Calculated properties

With r²SCAN + a Boltzmann size-effect model, we obtain for FeB-type TiSi [Pnma] ((111) top surface, current along [01-1], single crystal with fully diffuse surfaces) (remark: not checked against measurements; its bulk resistivity comes from a calculation that missed its lab check) a resistivity of a 5 nm wide square wire at 295 K of 81.1 micro-ohm cm, a resistivity of a 10 nm wide square wire at 295 K of 50.6 micro-ohm cm and a resistivity of a 20 nm wide square wire at 295 K of 35.0 micro-ohm cm.